Calculated properties

Formula; Space group; Case; Theory; Vacuum work function [eV]
Zr2Si (dizirconium silicide); I4/mmm; (001) face, film thickness 7.6 Å; PBEsol; 3.3